First-principles data

* YbIr (space group #221): DFT-r2SCAN calculated VBM–CBM gap 0.00 eV
* Na2LiAs (space group #194): DFT-r2SCAN calculated Kane energy at the minimum direct band gap 3.73 eV, calculated absorption onset relative to the band gap 0.09 eV